## SiGe (F-43m) with 6.25% of the Si atoms replaced by Mn (1.5×10²¹ cm⁻³), non-SOC calculation, ordered alloy host at its undoped r2SCAN lattice constants, periodic neutral impurity array
HSE06 on r²SCAN geometries results
remark: not checked against measurements; its carriers are neither clearly free nor bound; the valence band edge is ill-defined
calculated ⟨E⟩ − E_v of the majority-spin impurity band in the bandgap: 0.32 eV
calculated energy of the in-gap impurity band bottom in the majority-spin channel with respect to the valence band edge: 0.03 eV
calculated E_top − E_VBM of the majority-spin in-gap impurity band: 0.91 eV
in-gap impurity band filling (majority spin): 13 %
proportion of the impurity-induced majority-spin gap states residing on manganese: 17 %
in-gap IB weight on the NN atoms of Mn (majority spin, ↑): 37 %

## bixbyite In2O3 [Ia-3], Ga on In's site next to Mo on In's site, charge +3, on the In site with 6 O at 2.13 to 2.23 Å, atom: O with 1 Mo at 1.81 Å and 2 In at 2.30 to 2.39 Å, 1.8 Å from the defect
DFT-r2SCAN results
O Bader charge q (ground state): -1.07 e
Bader charge difference Δq of O (defective minus pristine crystal): 0.22 e

## InGaZnO4 (R3m) with Sb on 4% of the Zn sites (4.9×10²⁰ cm⁻³), crystal with Ga and Zn in separate layers, periodic array of neutral dopants, at the undoped r2SCAN lattice, site symmetry m, no spin-orbit coupling
TASK on r²SCAN geometries results
remark: not checked against measurements
shift of the lowest split CBM level upon doping: -1.427 eV
spectral weight of the lowest CBM-derived level: 14 %
shift with doping of the next-to-lowest level of the split conduction band minimum (CBM): 0.132 eV
fraction of conduction-band-edge spectral weight in the second lowest of the split levels: 86 %

## amorphous-phase GeO₂, one HF molecule, static, min.-energy site, 1 cell, d(center–nearest atom) = 2.54 Å in pristine glass, min. contact d(H···O) = 1.59 Å
r²SCAN+rVV10 results
remark: a learned potential made the glass
rigid-host harmonic ω_max of the guest: 3160 cm^-1
2nd highest harmonic frequency of the guest (host atoms fixed): 970 cm^-1
3rd highest harmonic eigenfrequency of the guest with the glass immobilised: 700 cm^-1
4th highest harmonic frequency of the guest (host atoms fixed): 240 cm^-1
5th highest harmonic frequency of the guest (host atoms fixed): 170 cm^-1
6th highest harmonic frequency of the guest (host atoms fixed): 150 cm^-1

## bare Pt(111), Al atom (in CH3Al; bonded to C, and to 3 Pt of the surface) of reacted AlMe3 (split into CH3Al (on Pt) and 2 × CH3 (on Pt)), coverage 0.94 per nm²
r²SCAN on r²SCAN+rVV10 geometries results
remark: other products may be lower
ground-state QTAIM charge of Al: 2.12 e
Bader charge of Al with the core hole (hole charge included): 1.57 e
change in adsorbate Bader electron population from the ground state to the core-hole state (overestimates electron transfer): 1.41

## In-Ga-O in the amorphous phase (In:Ga at. ratio 2:1), Ga atom (bonded to 4 O; 3.19 Å from the defect) at an O vacancy holding one H (charge +1; as H on metal; the missing O was bonded to 1 In and 2 Ga; nearest metals In at 1.6 Å, Ga at 1.9 Å, Ga at 3.2 Å, In at 3.2 Å and Ga at 3.3 Å)
DFT-r2SCAN results
remark: not checked against measurements; a learned potential made the glass; includes a lasting rearrangement of the glass; without the cell's charged background, about 0.2 eV higher per unit of positive charge; with the core hole its sign may differ
Ga 1s binding energy shift in the initial-state approximation, relative to the Ga mean in the pristine film: 0.02 eV
initial-state Ga 1s core-level shift (CLS) from the same atom's binding energy in the pristine structure: 0.13 eV

## B/Y co-doped zinc-blende AlN (4.17% B and 4.17% Y, as fractions of cation sites), zero external stress, random alloy modelled by one Al₄₄B₂Y₂N₄₈ SQS
r²SCAN+rVV10 results
average Bader charge of Al: 2.49 e
average Bader charge of Y: 1.95 e
average Bader charge of B: 2.15 e
average Bader charge of N: -2.45 e

## the reaction Si2H6* → SiH3SiH2* + H* on Si-terminated C54-TiSi2(111) precovered with 5.9 I per nm², 1.36 nm² cell
optB88-vdW//rev-vdW-DF2 results
remark: the same calculation in rev-vdW-DF2 missed its lab check on clean surfaces' barriers; the layer has a lower arrangement that the search missed; the surface itself rearranges; the layer rearranges into a higher form than its reference, and a lower one may exist
forward activation barrier from the adsorbed reactant: 0.76 eV

## O vacancy near the monoclinic-HfO₂(001)/amorphous-SiO₂ interface, 0.7 Å from interface 1 in m-HfO₂
TASK results
remark: one site in one model; a metastable level in HSE06; the defect moves or rebonds away from this site; its rebonding leaves an atom further out short of a bond; the same calculation in HSE06 missed its lab check
height of the +1/0 charge-state transition level above the valence band maximum of monoclinic HfO₂: 3.98 eV

## amorphous In-Ga-Zn oxide (In:Ga:Zn = 1:1:2), Ga atom (bonded to 4 O and 1 H; to 4 O without the defect; 1.72 Å from the defect) at an O vacancy holding one H (charge -1; as H on metal; the missing O was bonded to 1 In, 1 Ga and 2 Zn; nearest metals In at 1.7 Å, Zn at 2.1 Å, Zn at 2.2 Å, Ga at 2.6 Å and Ga at 3.5 Å)
LAK on r²SCAN geometries results
remark: such values missed their lab check; a learned potential made the glass; metals trap two of the electrons, and in HSE06 such forms are almost never as stable as charge +1
⁷¹Ga quadrupolar coupling constant C_Q: -16.3 MHz

## Y- and W-codoped o-HfO₂ (Pca2₁), Y at 6.25% and W at 3.12% of the cation sublattice, unstressed, a single quasi-random Hf₂₉Y₂WO₆₄ supercell, uniform P reversal in which polar and spacer layers trade places
DFT (LDA) results
remark: not checked against measurements; another path to the same state is lower
polarization reversal barrier: 125.3 meV per formula unit

## unpassivated Co(0001) surface, reaction SiCl4 → SiCl3* + Cl* (dissociative adsorption), lateral cell area of 0.84 nm²
r²SCAN+rVV10 results
TS bond length of the Si–Cl bond that is cleaved: 2.09 Å
lower bound on the imaginary vibrational wavenumber of the transition state: 115 cm^-1